First-principles data

crystal & symmetry & system & method & remark & result \\
\hline
(3 NH₂ + 1 NH₃) per 4 top Al atoms on AlN(0001) & - & MoO2Cl2 adsorbed, 1.00 nm² cell, gas at 10 Pa & transition-state theory on optB88-vdW//r2SCAN+rVV10 & not checked against measurements; includes a surface proton's move; the polar slab has an unscreened field & log10 θ_eq of the intact molecule at 250 °C, neglecting reactions -8.6 \\
dissociative attachment of a free electron to GaBr₂I (gas phase, products GaBr₂⁻ and I) & - & - & ωB97M-V//ωB97X-D3(BJ) & not checked against measurements & thermodynamic energy threshold E_thr at 0 K -0.42 eV \\
Nb₂O₅ (amorphous) & - & one He atom, at one cell's bottleneck, in a ring of 6 Nb and 6 O atoms, centred 1.99 Å from the nearest atom of the undisturbed glass, closest contact He to O 2.20 Å & transition-state theory on r2SCAN+rVV10 & not checked against measurements; a learned potential made the glass; uncertain by an order of magnitude or more; a real film may be far more permeable & log_10 of the 25 °C dilute-gas permeability through that cell, expressed in mol s⁻¹ m⁻¹ Pa⁻¹ -23.6; log_10 of the 200 °C dilute-gas permeability through that cell, expressed in mol s⁻¹ m⁻¹ Pa⁻¹ -19.8; log_10 of the 400 °C dilute-gas permeability through that cell, expressed in mol s⁻¹ m⁻¹ Pa⁻¹ -17.9 \\
H atom adsorbed on the clean Ir(111) surface & - & coverage 0.98 per nm² & rev-vdW-DF2 & - & length of the shortest adsorbate-to-surface H-Ir bond 1.60 Å \\
inward transport of fluorine atoms at the (0001)-oriented ruthenium surface & - & 1.7 F atoms/nm², from its most stable site on the surface to that 2.15 to 4.3 Å deep & rev-vdW-DF2 & not checked against measurements & zero-point-exclusive overall barrier height 7.74 eV; zero-point energy (ZPE) contribution to the activation barrier 0.05 eV; kinetic prefactor (300 °C) 4.2e+11 s⁻¹ \\
aminated monoclinic HfO2(001), with 3.8 bridging NH2 and 3.8 bridging OH per nm² & - & etch step *Hf + *NH2 + HI(g) → *Hf-I + NH3(g) (HI turning NH2 into NH3), 1.06 nm² cell & RPBE//r2SCAN+rVV10 & not checked against measurements; a better way to the gas may need less; the surface is metastable, as it has a lower form & desorption energy (E_des) of the gas-phase product 0.24 eV \\
NbN/Ga₀.₆₇Sc₀.₃₃N/NbN stack in short circuit ((0001)-oriented wurtzite film, Nb-terminated (111) electrodes) & - & 8 cation planes thick, ordered alloy with zigzag chains of the rarer cation, rock-salt NbN strained to fit the film, abrupt single-domain model, planes counted from the interface that the polarization points away from & r2SCAN+rVV10 & not checked against measurements; the electrode is strained by up to 6.2% & mean cation Bader charge q_Bader in cation plane 1 1.66 e; mean cation Bader charge q_Bader in cation plane 2 1.70 e; mean cation Bader charge q_Bader in cation plane 3 1.70 e; mean cation Bader charge q_Bader in cation plane 4 1.70 e; mean cation Bader charge q_Bader in cation plane 5 1.70 e; mean cation Bader charge q_Bader in cation plane 6 1.70 e \\
a-InGaZnO₄ cooled at a rate of 3 × 10¹² K/s & - & Zn atom (bonded to 4 O at 1.91 to 2.10 Å), defect-free, quenched sample 5 & r2SCAN with semicore states & such values missed their lab check; a learned potential made the glass & C_Q(⁶⁷Zn) -26.1 MHz \\
gas-phase reaction BiBr3 → BiBr2 + Br & - & - & a collision-limit estimate on ωB97M-V//PBE0-D3(BJ) & not checked against measurements & upper-bound log10 k(p→∞) at 200 °C, with k in s⁻¹ -8.5; upper-bound log10 k(p→∞) at 300 °C, with k in s⁻¹ -4.0; upper-bound log10 k(p→∞) at 400 °C, with k in s⁻¹ -0.9 \\
the reaction SiH2CH2CHCH2* → CH2CHCH2* + SiH2* on Si-terminated MnP-type RhSi(011) (axes b < a < c) & - & - & harmonic transition-state theory on rev-vdW-DF2 & this method missed its lab check on barriers; no saddle, as the path falls straight to the products & log10 k_fwd (s⁻¹) at 200 °C 9.3; log10 k_fwd (s⁻¹) at 300 °C 10.2; log10 k_fwd (s⁻¹) at 400 °C 10.8; log10 k_b (s⁻¹ per site, unit coverages) at 300 °C 9.4 \\
an O vacancy near the interface of SiO2 on Si0.5Ge0.5(001) strained to Si & - & 0.9 Å into the Si0.5Ge0.5 from interface 1, total charge 0, reaction: Si-Si + H2 → Si-H + H-Si & RPBE & one path at one site in one model; not checked against measurements & reverse energy barrier 1.77 eV \\
gas-phase reaction Ti(NMe2)3(NEt2) → Ti(NMe2)3 + NEt2 & - & - & CCSD(T)//PBE0-D3(BJ) & not checked against measurements & bond dissociation enthalpy at 298 K 348.6 kJ mol⁻¹ \\
gaseous RuH2F2⁻ & - & anion of: difluorodihydridoruthenium & ωB97M-V//ωB97X-D3(BJ) & - & lowest-energy spin multiplicity 2 \\
titanium monosilicide (TiSi) & Pnma, no. 62 & F bound to the Ti vacancy & r2SCAN+rVV10 on rescaled r2SCAN geometries & not checked against measurements & common logarithm of the vacancy content per matrix atom that puts half of the F in F–vacancy complexes at 100 °C -20.3; common logarithm of the vacancy content per matrix atom that puts half of the F in F–vacancy complexes at 400 °C -11.6; common logarithm of the vacancy content per matrix atom that puts half of the F in F–vacancy complexes at 800 °C -7.6 \\
yttrium-doped wurtzite Al₀.₆₇Sc₀.₃₃N (8.33% of cation sites) & - & (0001) film at 0% biaxial strain, one quasi-random Al28Sc16Y4N48 cell, single domain & PBEsol & not checked against measurements & stiffness tensor element c11 265 GPa; stiffness tensor element c12 147 GPa; stiffness tensor element c13 131 GPa; stiffness tensor element c33 172 GPa; stiffness tensor element c44 92 GPa \\
cleavage of hydrogen from surface-bound MoO(OH)Cl₂, with MoO₂Cl₂ and H both staying adsorbed, on Mo₃Si(110) terminated by silicon & - & - & harmonic transition-state theory on optB88-vdW//rev-vdW-DF2 & the same calculation in rev-vdW-DF2 missed its lab check on barriers & log10 k_fwd (s⁻¹) at 200 °C 3.4; log10 k_fwd (s⁻¹) at 300 °C 5.2; log10 k_fwd (s⁻¹) at 400 °C 6.4; log10 k_b (s⁻¹ per site, unit coverages) at 300 °C 5.1 \\
the aqueous reaction HF + H4O6Si4 (SMILES O1[SiH]2O[SiH]3O[SiH]1O[SiH](O2)O3) → H5FO6Si4 (SMILES O[SiH]1O[SiH]2O[SiH](F)O[SiH](O1)O2) & - & undissociated molecules at 1 mol/L in pure water, no explicit solvent & r2SCAN-D4/SMD//B3LYP-D4 & checked against only a few measurements; the continuum hydrates HF too weakly & reaction free energy at 25 °C -89.8 kJ mol⁻¹ \\
pre-reaction complex for the gas-phase reaction MoOCl₄ + Si(NH₂)(OSiH₃)₃ → MoO(NHSi(OSiH₃)₃)Cl₃ + HCl & - & singlet; second reactant: a molecular model of an amino group on oxide; surface modeled: silicon oxynitride & ωB97M-V//ωB97X-D3(BJ) & not checked against measurements & ΔH_298 with respect to the isolated reactants -82.9 kJ mol⁻¹ \\
B6 Ta5 & Cmmm, no. 65 & - & RPBE//rev-vdW-DF2 & not checked against measurements & enthalpy of formation -0.8 eV/atom \\
amorphous GaZnO_x (Ga/Zn = 5/1) & - & Ga atom (with a share of the trapped electrons; neighbours O at 1.97, 1.98, 1.99 and 2.05 Å; nearest metal Ga at 2.64 Å; 1.64 Å from the defect) at an O vacancy (charge 0; the missing O was bonded to 3 Ga; nearest metals Ga at 1.6 Å, Ga at 1.6 Å, Ga at 2.3 Å, Ga at 3.3 Å and Ga at 3.7 Å) & HSE06 ΔSCF on r2SCAN geometries & not checked against measurements; a learned potential made the glass & Ga 2p BE shift vs. mean Ga BE of the defect-free film -0.09 eV \\
ordered Hf₀.₅Zr₀.₅O₂ & Pc, no. 7 & O vacancy adjacent to a substitutional N impurity at the O site, an ordered alloy, in its lowest form at each charge & HSE06 & not checked against measurements & relaxation volume in charge state 0 0.3 Å³ \\
extra antimony atom in porous organosilicate glass (SiCOH) with a 2:3 methyl-to-Si ratio & - & charge -1, Fermi level at mid-gap, mean over cells' lowest sites & DD-PBE0 on r2SCAN geometries & not checked against measurements; the glass is a bond-switching model & solution energy with a gas-phase Sb atom as reference 2.39 eV \\
CH3CH2CH2C adsorbed on Si-terminated ZrSi2(021) (axes c < a < b) & - & - & optB88-vdW//rev-vdW-DF2 & the same calculation in rev-vdW-DF2 missed its lab check & energy of formation from CH₄(g) and H₂(g) 2.52 eV \\
monoclinic (P21/c) Hf0.5Zr0.5O2 with Nd on 18.8% of the cation sites and compensating vacancies on 4.69% of the O sites & - & stress-free, one quasi-random Hf13Zr13Nd6O61 cell & r2SCAN & not checked against measurements; the polar phase is strongly distorted; a more distorted form of the stress-free monoclinic phase is lower & energy relative to the polar orthorhombic Pca2_1 phase 29.1 meV per formula unit \\